HSEsol gives the (010) surface of Ir2MnTe6 (space group C2/m) (5.9 Å film) a net magnetic moment μ of 0.38 μB per atom.

DFT-PBEsol predicts that Rh₃NiGa₂(110) surface (space group P4/mmm) (6.3 Å film) has a net magnetic moment μ of 0.29 μB per atom.